First-principles data

Within SG4, Ga substituting for In (GaIn) (site 1 of 3) in In8 Pd1 Y2 (P4/mmm, no. 123) (1 in 24) is found to have a DOS within ~0.4 eV of EF of 0.369 states/eV per atom.
The (100) surface of TiCuGeSi (P4/nmm) (5.4 Å film) was studied in DFT-HSE06 (remark: doubtful: it includes the strain energy of another functional's geometry), where its surface energy γ equals 1.99 J m⁻².
Within DFT-r2SCAN, the (010) facet of Mo1 N3 Y1 (P2₁/m, no. 11) (5.4 Å film) is found to have a theoretical energy gap of 1.30 eV.
The (101) surface of La2Sb (P4/nmm) (12.3 Å film) was studied in DFT-HSE06, where its E_vac − EF equals 2.51 eV.
The neutral O self-interstitial (Oᵢ) in Ir1 O12 Y6 (R3̄, no. 148) (38-atom cell, from the pure elements) was studied in SevenNet-l3i5 (machine-learned potential), where its E_f equals 1.25 eV.
Within DFT-r2SCAN, a neutral Li interstitial in CsMnCrF6 (P312) (27-atom cell) is found to have a net magnetic moment of the simulation cell (spin only) of 25 Bohr magnetons and a maximum atom-resolved spin moment of 4.606 Bohr magnetons.
Within DFT-r2SCAN, Ru substituting for Ir (RuIr) in Cs3 Ir1 O4 (I4/mmm, no. 139) (1 in 4) is found to have an a of 6.824 Å, a lattice constant c of 7.857 Å and a lattice volume change on a per-atom basis of -0.055 %.
Ca1 Cu2 Si1 Te4 (Fmm2, no. 42) was studied in DFT-r2SCAN, where its cell volume per atom equals 29.6 Å^3/atom.
Within r2SCAN+D3(BJ), Te substituting for Se (TeSe) (3-fold site) in Sb8 Se3 (C2/m, no. 12) (1 in 9) is found to have an a of 7.287 Å, a cell parameter along the b axis of 4.213 Å, a lattice constant c of 21.29 Å, a ⟨dNN⟩ (dopant site, 3-fold coordination) of 3.008 Å and a lattice volume change on a per-atom basis of 1.110 %.
Within PBEsol+DMFT, Ge1 La2 Ni4 P3 (P4mm, no. 99) is found to have a largest long-lived d-shell local moment in the paramagnetic state of 0.040 Bohr magnetons and a max. d-shell μ_inst of 0.990 Bohr magnetons.
In2Al3BAs6 (Cm) was studied in DFT-PBEsol, where its theoretical max. energy gap near EF equals 0.371 eV and its theoretical energy gap between occupied and unoccupied states equals 0.371 eV.
γ-CuMoO₄ was studied in r2SCAN+rVV10, where its maximum atom-resolved spin moment equals 0.691 Bohr magnetons.